Computed values

At the r²SCAN level, Ga4NP3 [P3m1] (+2% strain applied along the [1-100] axis) shows a mean strain normal to the load axis of -0.485 %.

According to SevenNet-l3i5+D3(BJ) (machine-learned potential), MgZn2O3 [P3m1] (+1.2% strain applied along the [11-20] axis) has a strain-induced change in total energy of 0.585 meV per atom and a uniaxial stress (+ tensile, − compressive) of 1.290 GPa.